Calculated properties

Task: estimate the r²SCAN result for TiAuGa2 (Cmcm).
Answer: Drude plasma frequency 2.79 eV, Fermi velocity v_F (rms) 4.51 ×10⁵ m/s, ρλ 29.1 ×10⁻¹⁶ Ω m², minimum plasma energy ħω_p 2.08 eV, largest principal plasma frequency 3.71 eV and product of resistivity and electron mean free path along the most favourable axis 16.2 ×10⁻¹⁶ Ω m²

Q: What does r²SCAN give for the Ta-Zn-Ga compound TaZn3Ga3 (No. 166)?
A: The Drude plasma frequency is 5.77 eV, the Fermi velocity v_F (rms) is 10.5 ×10⁵ m/s, the ρλ is 15.8 ×10⁻¹⁶ Ω m², the minimum plasma energy ħω_p is 5.03 eV, the largest principal plasma frequency is 6.10 eV and the product of resistivity and electron mean free path along the most favourable axis is 14.3 ×10⁻¹⁶ Ω m².

Task: estimate the r²SCAN result for Sc2Mg2Fe (I4/mmm).
Answer: Drude plasma frequency 3.86 eV, Fermi velocity v_F (rms) 4.48 ×10⁵ m/s, ρλ 17.3 ×10⁻¹⁶ Ω m², minimum plasma energy ħω_p 1.19 eV, largest principal plasma frequency 4.66 eV and product of resistivity and electron mean free path along the most favourable axis 12.3 ×10⁻¹⁶ Ω m²

Task: estimate the r²SCAN result for the Zr-Nb-Fe compound Zr5NbFe4 (No. 123).
Answer: Drude plasma frequency 3.30 eV, Fermi velocity v_F (rms) 3.29 ×10⁵ m/s, ρλ 16.8 ×10⁻¹⁶ Ω m², minimum plasma energy ħω_p 1.56 eV, largest principal plasma frequency 3.89 eV and product of resistivity and electron mean free path along the most favourable axis 12.3 ×10⁻¹⁶ Ω m²

Task: estimate the r²SCAN result for BaAlGeF (P4/nmm).
Answer: Drude plasma frequency 1.48 eV, Fermi velocity v_F (rms) 3.80 ×10⁵ m/s, ρλ 101 ×10⁻¹⁶ Ω m², minimum plasma energy ħω_p 0.09 eV, largest principal plasma frequency 1.81 eV and product of resistivity and electron mean free path along the most favourable axis 67.3 ×10⁻¹⁶ Ω m²

Task: estimate the r²SCAN result for the ruthenium zinc phosphide RuZnP (No. 62).
Answer: Drude plasma frequency 3.91 eV, Fermi velocity v_F (rms) 5.11 ×10⁵ m/s, ρλ 17.1 ×10⁻¹⁶ Ω m², minimum plasma energy ħω_p 2.78 eV, largest principal plasma frequency 5.42 eV and product of resistivity and electron mean free path along the most favourable axis 8.92 ×10⁻¹⁶ Ω m²

Q: What does r²SCAN give for the Sc-Ru-Pt compound Sc4RuPt3 (No. 139)?
A: The Drude plasma frequency is 5.11 eV, the Fermi velocity v_F (rms) is 6.33 ×10⁵ m/s, the ρλ is 12.8 ×10⁻¹⁶ Ω m², the minimum plasma energy ħω_p is 4.54 eV, the largest principal plasma frequency is 6.09 eV and the product of resistivity and electron mean free path along the most favourable axis is 9.54 ×10⁻¹⁶ Ω m².

Q: What does r²SCAN give for the La-V-Fe compound LaVFe11 (No. 44)?
A: The Drude plasma frequency is 2.88 eV, the Fermi velocity v_F (rms) is 2.93 ×10⁵ m/s, the ρλ is 21.8 ×10⁻¹⁶ Ω m², the minimum plasma energy ħω_p is 2.64 eV, the largest principal plasma frequency is 3.14 eV and the product of resistivity and electron mean free path along the most favourable axis is 19.4 ×10⁻¹⁶ Ω m².

Q: What does r²SCAN give for the Y-Sc compound YSc5 (No. 155)?
A: The Drude plasma frequency is 2.51 eV, the Fermi velocity v_F (rms) is 2.77 ×10⁵ m/s, the ρλ is 23.1 ×10⁻¹⁶ Ω m², the minimum plasma energy ħω_p is 2.23 eV, the largest principal plasma frequency is 3.00 eV and the product of resistivity and electron mean free path along the most favourable axis is 16.1 ×10⁻¹⁶ Ω m².

Task: estimate the r²SCAN result for the magnesium manganese sulfide Mg3Mn4S8 (No. 12).
Answer: Drude plasma frequency 2.06 eV, Fermi velocity v_F (rms) 4.22 ×10⁵ m/s, ρλ 53.0 ×10⁻¹⁶ Ω m², minimum plasma energy ħω_p 1.94 eV, largest principal plasma frequency 2.13 eV and product of resistivity and electron mean free path along the most favourable axis 47.1 ×10⁻¹⁶ Ω m²

Task: estimate the r²SCAN result for Ge2 Ni4 Sc2 Si2 Zr1 (No. 71).
Answer: Drude plasma frequency 2.77 eV, Fermi velocity v_F (rms) 3.00 ×10⁵ m/s, ρλ 21.8 ×10⁻¹⁶ Ω m², minimum plasma energy ħω_p 2.31 eV, largest principal plasma frequency 3.51 eV and product of resistivity and electron mean free path along the most favourable axis 16.1 ×10⁻¹⁶ Ω m²

Task: estimate the r²SCAN result for the bismuth osmium oxide BiOs2O6 (No. 15).
Answer: Drude plasma frequency 1.30 eV, Fermi velocity v_F (rms) 1.60 ×10⁵ m/s, ρλ 49.8 ×10⁻¹⁶ Ω m², minimum plasma energy ħω_p 1.01 eV, largest principal plasma frequency 1.57 eV and product of resistivity and electron mean free path along the most favourable axis 36.0 ×10⁻¹⁶ Ω m²

Q: What does r²SCAN give for the Ca-Mg-Pt-In compound Ca2MgPt2In3 (No. 8)?
A: The Drude plasma frequency is 4.22 eV, the Fermi velocity v_F (rms) is 5.83 ×10⁵ m/s, the ρλ is 17.3 ×10⁻¹⁶ Ω m², the minimum plasma energy ħω_p is 3.33 eV, the largest principal plasma frequency is 4.86 eV and the product of resistivity and electron mean free path along the most favourable axis is 12.8 ×10⁻¹⁶ Ω m².

Q: What does r²SCAN give for the ruthenium silicide Ru2Si (No. 62)?
A: The Drude plasma frequency is 3.62 eV, the Fermi velocity v_F (rms) is 3.01 ×10⁵ m/s, the ρλ is 12.5 ×10⁻¹⁶ Ω m², the minimum plasma energy ħω_p is 2.94 eV, the largest principal plasma frequency is 4.44 eV and the product of resistivity and electron mean free path along the most favourable axis is 9.12 ×10⁻¹⁶ Ω m².

Task: estimate the r²SCAN result for the La-Zn-In compound La2Zn3In3 (No. 47).
Answer: Drude plasma frequency 4.03 eV, Fermi velocity v_F (rms) 5.51 ×10⁵ m/s, ρλ 18.0 ×10⁻¹⁶ Ω m², minimum plasma energy ħω_p 3.22 eV, largest principal plasma frequency 4.80 eV and product of resistivity and electron mean free path along the most favourable axis 12.7 ×10⁻¹⁶ Ω m²

Q: What does r²SCAN give for the lanthanum gold aluminum silicide La2AuAl6Si4 (No. 166)?
A: The Drude plasma frequency is 3.76 eV, the Fermi velocity v_F (rms) is 6.62 ×10⁵ m/s, the ρλ is 23.8 ×10⁻¹⁶ Ω m², the minimum plasma energy ħω_p is 1.60 eV, the largest principal plasma frequency is 4.47 eV and the product of resistivity and electron mean free path along the most favourable axis is 17.1 ×10⁻¹⁶ Ω m².

Task: estimate the r²SCAN result for the Y-Co-Ga compound YCoGa4 (No. 51).
Answer: Drude plasma frequency 2.36 eV, Fermi velocity v_F (rms) 3.67 ×10⁵ m/s, ρλ 38.6 ×10⁻¹⁶ Ω m², minimum plasma energy ħω_p 2.27 eV, largest principal plasma frequency 2.47 eV and product of resistivity and electron mean free path along the most favourable axis 31.3 ×10⁻¹⁶ Ω m²

Q: What does r²SCAN give for Pd3In2Ga2 (Immm)?
A: The Drude plasma frequency is 6.18 eV, the Fermi velocity v_F (rms) is 9.21 ×10⁵ m/s, the ρλ is 12.3 ×10⁻¹⁶ Ω m², the minimum plasma energy ħω_p is 4.91 eV, the largest principal plasma frequency is 7.09 eV and the product of resistivity and electron mean free path along the most favourable axis is 9.60 ×10⁻¹⁶ Ω m².

Task: estimate the r²SCAN result for the Mn-Pt-Ga compound Mn5Pt6Ga (No. 71).
Answer: Drude plasma frequency 4.53 eV, Fermi velocity v_F (rms) 6.43 ×10⁵ m/s, ρλ 16.2 ×10⁻¹⁶ Ω m², minimum plasma energy ħω_p 2.97 eV, largest principal plasma frequency 6.31 eV and product of resistivity and electron mean free path along the most favourable axis 9.16 ×10⁻¹⁶ Ω m²

Task: estimate the r²SCAN result for ScNiP (Pnma).
Answer: Drude plasma frequency 0.73 eV, Fermi velocity v_F (rms) 2.72 ×10⁵ m/s, ρλ 283 ×10⁻¹⁶ Ω m², minimum plasma energy ħω_p 0.56 eV, largest principal plasma frequency 0.96 eV and product of resistivity and electron mean free path along the most favourable axis 176 ×10⁻¹⁶ Ω m²

Task: estimate the r²SCAN result for the Sc-Rh-Ga compound ScRhGa (No. 189).
Answer: Drude plasma frequency 3.21 eV, Fermi velocity v_F (rms) 3.38 ×10⁵ m/s, ρλ 17.8 ×10⁻¹⁶ Ω m², minimum plasma energy ħω_p 2.70 eV, largest principal plasma frequency 4.05 eV and product of resistivity and electron mean free path along the most favourable axis 11.5 ×10⁻¹⁶ Ω m²

Q: What does r²SCAN give for the Y-Sc-Rh compound Y3ScRh (No. 12)?
A: The Drude plasma frequency is 1.80 eV, the Fermi velocity v_F (rms) is 1.87 ×10⁵ m/s, the ρλ is 30.4 ×10⁻¹⁶ Ω m², the minimum plasma energy ħω_p is 1.67 eV, the largest principal plasma frequency is 1.94 eV and the product of resistivity and electron mean free path along the most favourable axis is 26.5 ×10⁻¹⁶ Ω m².

Q: What does r²SCAN give for AlB2-type chromium diboride?
A: The Drude plasma frequency is 4.17 eV, the Fermi velocity v_F (rms) is 3.75 ×10⁵ m/s, the ρλ is 11.9 ×10⁻¹⁶ Ω m², the minimum plasma energy ħω_p is 3.71 eV, the largest principal plasma frequency is 4.95 eV and the product of resistivity and electron mean free path along the most favourable axis is 8.89 ×10⁻¹⁶ Ω m².

Q: What does r²SCAN give for the palladium zinc silicide Pd2ZnSi2 (No. 12)?
A: The Drude plasma frequency is 5.54 eV, the Fermi velocity v_F (rms) is 8.08 ×10⁵ m/s, the ρλ is 13.3 ×10⁻¹⁶ Ω m², the minimum plasma energy ħω_p is 4.92 eV, the largest principal plasma frequency is 6.53 eV and the product of resistivity and electron mean free path along the most favourable axis is 9.46 ×10⁻¹⁶ Ω m².

Q: What does r²SCAN give for O1 P3 Se4 Y8 (No. 166)?
A: The Drude plasma frequency is 3.23 eV, the Fermi velocity v_F (rms) is 5.07 ×10⁵ m/s, the ρλ is 26.0 ×10⁻¹⁶ Ω m², the minimum plasma energy ħω_p is 2.57 eV, the largest principal plasma frequency is 3.52 eV and the product of resistivity and electron mean free path along the most favourable axis is 22.4 ×10⁻¹⁶ Ω m².

Task: estimate the r²SCAN result for the Hf-Zr-Ag compound Hf3ZrAg2 (No. 99).
Answer: Drude plasma frequency 3.53 eV, Fermi velocity v_F (rms) 4.91 ×10⁵ m/s, ρλ 21.0 ×10⁻¹⁶ Ω m², minimum plasma energy ħω_p 3.28 eV, largest principal plasma frequency 3.65 eV and product of resistivity and electron mean free path along the most favourable axis 19.4 ×10⁻¹⁶ Ω m²

Task: estimate the r²SCAN result for Ag2ZnAlS4 (I-4).
Answer: Drude plasma frequency 1.83 eV, Fermi velocity v_F (rms) 1.85 ×10⁵ m/s, ρλ 29.5 ×10⁻¹⁶ Ω m², minimum plasma energy ħω_p 1.64 eV, largest principal plasma frequency 1.92 eV and product of resistivity and electron mean free path along the most favourable axis 25.9 ×10⁻¹⁶ Ω m²

Task: estimate the r²SCAN result for the Ba-Mg-Sn compound BaMg4Sn3 (No. 123).
Answer: Drude plasma frequency 1.31 eV, Fermi velocity v_F (rms) 4.31 ×10⁵ m/s, ρλ 129 ×10⁻¹⁶ Ω m², minimum plasma energy ħω_p 1.06 eV, largest principal plasma frequency 1.42 eV and product of resistivity and electron mean free path along the most favourable axis 116 ×10⁻¹⁶ Ω m²

Task: estimate the r²SCAN result for the manganese cobalt silicide Mn5Co6Si (No. 71).
Answer: Drude plasma frequency 2.57 eV, Fermi velocity v_F (rms) 2.36 ×10⁵ m/s, ρλ 20.0 ×10⁻¹⁶ Ω m², minimum plasma energy ħω_p 2.47 eV, largest principal plasma frequency 2.65 eV and product of resistivity and electron mean free path along the most favourable axis 18.8 ×10⁻¹⁶ Ω m²

Task: estimate the r²SCAN result for the Ta-Co-Ni compound TaCoNi2 (No. 59).
Answer: Drude plasma frequency 2.59 eV, Fermi velocity v_F (rms) 2.89 ×10⁵ m/s, ρλ 22.6 ×10⁻¹⁶ Ω m², minimum plasma energy ħω_p 2.53 eV, largest principal plasma frequency 2.66 eV and product of resistivity and electron mean free path along the most favourable axis 22.3 ×10⁻¹⁶ Ω m²

Q: What does r²SCAN give for the V-Sn compound V8Sn (No. 139)?
A: The Drude plasma frequency is 2.71 eV, the Fermi velocity v_F (rms) is 2.05 ×10⁵ m/s, the ρλ is 15.1 ×10⁻¹⁶ Ω m², the minimum plasma energy ħω_p is 1.93 eV, the largest principal plasma frequency is 3.81 eV and the product of resistivity and electron mean free path along the most favourable axis is 7.97 ×10⁻¹⁶ Ω m².

Task: estimate the r²SCAN result for the manganese rhodium silicide Mn3Rh4Si (No. 139).
Answer: Drude plasma frequency 3.57 eV, Fermi velocity v_F (rms) 3.52 ×10⁵ m/s, ρλ 16.1 ×10⁻¹⁶ Ω m², minimum plasma energy ħω_p 3.18 eV, largest principal plasma frequency 3.75 eV and product of resistivity and electron mean free path along the most favourable axis 15.6 ×10⁻¹⁶ Ω m²